When W2B3 [Cmcm] (constrained to the Cr2B3 lattice) is calculated with hybrid DFT (HSE06), the computed bandgap is 0.00 eV. When HfSn4S4Se6 [P3m1] is calculated with GW (G0W0@PBE), the computed bandgap is 1.14 eV. We ran r2SCAN+rVV10 on MnPdPtO6 [P312] and found that its volume is 11.1 Å³ per atom. We ran DFT (r2SCAN) on BaZrSnO5 [C2/c] and found that its electron effective mass m* is 0.46 m_0. We ran hybrid DFT (HSE06) on TaMnCu6 [P4/mmm] and found that its net spin moment is 0.53 Bohr magnetons per atom. When Hf3VN [Pm-3m] is calculated with DFT (r2SCAN), the computed bandgap is 0.00 eV. When anatase-type ZrO2 [I41/amd] is calculated with rigid-ion Morse (force field), the total-energy difference E − E_Pca21 is 48.39 meV/atom. We ran hybrid DFT (HSE06) on Pt5Ni2 [I4/mmm] (ε_[110] = +1.5%, uniaxial) and found that its computed bandgap is 0.00 eV. We ran AM05 on Li8In [I4/mmm] and found that its volume is 19.2 Å³ per atom. We ran DFT-PBEsol on Al5N3As2 [R3m] (remark: doubtful: this method may have relaxed the cell to another structure than the given one) and found that its volume is 14.1 Å³ per atom. We ran MGGAC on D023 MnPd3 and found that its computed bandgap is 0.00 eV. We ran r2SCANh on CsScTe2 [Ama2] and found that its computed minimum direct band gap is 2.492 eV. We ran hybrid DFT (HSE06) on BaYAlO4 [I4mm] (constrained to the BaLaAlO4 lattice) and found that its computed minimum direct band gap is 5.092 eV. We ran DFT-PBEsol on lanthanum arsenate [I41/amd] and found that its volume is 15.0 Å³ per atom. We ran DFT (r2SCAN) on YRh2P2 [P4/nmm] and found that its density is 7.453 g/cc, its avg. NN distance r_NN is 2.494 Å, its unit-cell edge length a is 4.100 Å, its c is 9.455 Å and its mean first-shell distance ⟨R⟩ for the Rh site is 2.372 Å. When triiron tetraselenide [Fd-3m] is calculated with DFT (r2SCAN) (remark: not the ground state), the bulk modulus B_0 is 70 GPa.